V3TiC2Ge2 (space group P3m1, trigonal) by GGA-PBEsol => density of states within about 0.4 eV of the Fermi energy 0.600 states/eV per atom